{"compound": "K2VMnH6", "space_group": "Fm-3m", "method": "r²SCAN", "heat of formation [eV atom⁻¹]": -0.23}
{"compound": "Ag2GeO3", "space_group": "Cmc21", "method": "r²SCAN", "magnetic moment per atom [μB per atom]": 0.00}
{"compound": "Ag3B2", "space_group": "P-1", "method": "r²SCAN", "volume [A^3/atom]": 13.4}
{"compound": "Tl2Mg3PdO8 (thallium magnesium palladium oxide)", "space_group": "R-3m, no. 166", "method": "r²SCAN", "magnetic moment per atom [μB per atom]": 0.00}
{"compound": "SnGeTe3", "space_group": "P-31m, no. 162", "method": "rev-vdW-DF2", "density [g/cc]": 6.01, "decomposition energy ΔEd (compound minus competing phases) [meV per atom]": 34, "total DOS at the Fermi energy [per eV per atom]": 0.45}
{"compound": "Ir4SnCeBa8O24", "space_group": "R-3m, no. 166", "method": "r²SCAN", "remark": "the magnetic order is undecided", "magnetic moment per atom [μB per atom]": 0.00}
{"compound": "Sr2Ge3O8", "space_group": "C2/m", "method": "r²SCAN", "density [g/cc]": 5.27, "decomposition energy ΔEd (compound minus competing phases) [meV per atom]": 51, "E_coh [eV atom⁻¹]": 5.23}
{"compound": "cubic CuLaO3", "method": "r2SCAN+U, by a search for non-collinear orders", "total magnetization from a noncollinear calculation [μB per formula unit]": 0.00}
{"compound": "Cu3RuS8 (copper ruthenium sulfide)", "space_group": "R-3, no. 148", "method": "optB86b-vdW", "volume [A^3/atom]": 15.8}
{"compound": "Ni3VO5", "space_group": "P-1", "method": "r2SCAN+U", "heat of formation [eV atom⁻¹]": -1.63}
{"compound": "BiAuO2", "space_group": "P21/m", "method": "r²SCAN", "remark": "with spin-orbit coupling", "decomposition energy ΔEd (compound minus competing phases) [meV per atom]": 66}
{"compound": "AcAgCdSb2 (actinium silver cadmium antimonide)", "space_group": "P3m1, no. 156", "method": "r2SCAN+rVV10", "density [g/cc]": 7.70, "decomposition energy ΔEd (compound minus competing phases) [meV per atom]": 46, "E_coh [eV atom⁻¹]": 3.42}